| crystal | system | method | remark | transition level above valence band of amorphous InGaZnO4 (+1/0) [eV] |
|---|---|---|---|---|
| near-interface oxygen vacancy in a-SiO2/a-InGaZnO4, structural model 2 | a-InGaZnO4 side, 6.6 Å from interface 1, local coordination 3 Ga + 1 In | HISS | one site in one model; a metastable level in HSE06; the same calculation in HSE06 missed its lab check | 2.46 |